AlN, scandium–hydrogen defect pair (Sc<sub>Al</sub>–H<sub>i</sub>), charge 0, spin 1/2, about Cs symmetry, nucleus: N with 4 Al at 1.88 to 1.91 Å, 2.33 Å from the atom with the most spin
functional: r2SCAN on HSE06 geometries
remark: this charge is never the stable one; in a test radical the isotropic part was over 25% off the all-electron value
a<sub>iso</sub>(¹⁴N): 8.87 MHz
dipolar hyperfine coupling T of ¹⁴N (A∥ = A<sub>iso</sub> + 2T): 3.20 MHz

cubic BN, carbon–silicon defect pair (C<sub>N</sub>–Si<sub>B</sub>), charge +1, spin 1/2, about C3v symmetry, nucleus: N with 4 B at 1.56 to 1.58 Å, 2.43 Å from the atom with the most spin, mean of 3 alike
functional: r2SCAN on HSE06 geometries
remark: probably depends on the cell's size; in a test radical the isotropic part was over 25% off the all-electron value
a<sub>iso</sub>(¹⁴N): 5.24 MHz
dipolar hyperfine coupling T of ¹⁴N (A∥ = A<sub>iso</sub> + 2T): 3.63 MHz

GaN, arsenic–iron defect pair (As<sub>N</sub>–Fe<sub>Ga</sub>), charge +1, spin 2, about C3v symmetry, nucleus: N with 1 Fe at 1.91 Å and 3 Ga at 1.95 to 1.98 Å, 1.91 Å from the atom with the most spin, mean of 3 alike
functional: HSE
remark: may be spin-contaminated
a<sub>iso</sub>(¹⁴N): 3.77 MHz
dipolar hyperfine coupling T of ¹⁴N (A∥ = A<sub>iso</sub> + 2T): 0.78 MHz
integrated spin magnetization in the atom's Voronoi volume: 0.127 electrons
integrated s spin density inside the atomic PAW sphere: 0.006 electrons
local p-channel spin population (PAW-sphere projection): 0.074 electrons

β-N<sub>4</sub>Si<sub>3</sub>, aluminum–boron defect pair (Al<sub>Si</sub>–B<sub>Si</sub>), charge -1, spin 1/2, about Cs symmetry, nucleus: N with 1 B at 1.63 Å, 1 Si at 1.78 Å and 1 Al at 1.90 Å, with the most spin
functional: HSE
a<sub>iso</sub>(¹⁴N): 29.6 MHz
dipolar hyperfine coupling T of ¹⁴N (A∥ = A<sub>iso</sub> + 2T): 37.8 MHz
e²Qq/h (¹⁴N): 4.24 MHz
EFG asymmetry parameter η: 0.59
integrated spin magnetization in the atom's Voronoi volume: 0.776 electrons
integrated s spin density inside the atomic PAW sphere: 0.020 electrons